## cubic PbZrO3 in Pm-3m
MACE-MPA-0 (machine-learned potential) results
E − E(Amm2): 50.36 meV/atom